BiSO [I4/mmm] by MACE-MPA-0 (machine-learned potential) (remark: without LO-TO splitting) -> highest Γ-point phonon frequency 539 cm-1
Co3 O6 Y1 [C2/m, #12] by DFT-HSE06 -> calculated maximum bandgap in the neighbourhood of the Fermi energy 4.137 eV, calculated HOMO-LUMO gap 4.137 eV
Ta5Si3 [Fmmm], Au substituting for Ta (site 1 of 3), 1 in 20 by DFT-r2SCAN -> density of states within about 0.4 eV of the Fermi energy 0.377 states/eV per atom
Au4 Sr1 Zn6 [P6̄m2, #187], neutral zinc-on-gold antisite (8-fold site), 33 atoms/cell by DFT-HSE06 -> density of states within about 0.4 eV of the Fermi energy 0.326 states/eV per atom